Computed values

SiO2 (amorphous, dried, strained and exposed Si, free OH: 1.4/nm²), N atom (in C3H8N; bonded to 2 C, and to Si of the surface) of reacted Hf(NEtMe)4 (split into C6H16HfN2 (on O and Si) and 2 × C3H8N (on Si)), surface concentration Γ = 0.69 nm⁻²; PBEsol ΔSCF on r2SCAN+rVV10 geometries (remark: not checked against measurements; one small patch, and a learned potential made the glass; the surface is metastable, as it has a lower form; other products may be lower); N 1s core-level shift relative to N bonded to 2 C and one Hf in gas-phase Hf(NEtMe)4: 1.00 eV